Compound & System & Method & Remark & C_Q (e²qQ/h) of ¹⁷O [MHz] & EFG asymmetry parameter η \\
\hline
amorphous Ga-Zn-O with Ga:Zn = 2:1 & O atom (bonded to 3 Ga; 3.32 Å from the defect) at an O vacancy (charge +2; the missing O was bonded to 2 Ga and 2 Zn; nearest metals Ga at 2.2 Å, Zn at 2.4 Å, Ga at 2.4 Å, Zn at 2.7 Å and Zn at 2.8 Å) & r2SCAN meta-GGA & such values missed their lab check; a learned potential made the glass & 5.36 & 0.42 \\